DFT results

With PW91, we obtain for Rh$_3$V [#221] a mean density of states in a window of roughly ±0.2 eV centred on E$_F$ of 0.639 states/eV per atom and a ⟨v$_F$⟩ of 4.644 10⁵ m/s.